Simulation summary

| crystal | space group | method | formation energy [eV/atom] |
|---|---|---|---|
| HfTi5N5 | Cm | r²SCAN | -1.83 |
| cubic Ba$_{2}$HoAsO$_{6}$ | Fm$\bar{3}$m | r²SCAN | -2.86 |
| Li16Tl15Zn16CrS32 | P1 | r²SCAN | -0.93 |
| DyAsTe | Pnma | r2SCAN+rVV10 | -1.40 |